DFT results

| Crystal | Space group | System | Functional | Density of states within about 0.4 eV of the Fermi level [states/eV per atom] | Spin polarisation near the Fermi level [%] | Largest spin moment on one atom [μB] |
|---|---|---|---|---|---|---|
| TaVPd10 | C2/m | on the lattice of HfTaPd10 | HSE06 hybrid DFT | 0.350 | 8.74 | 1.993 |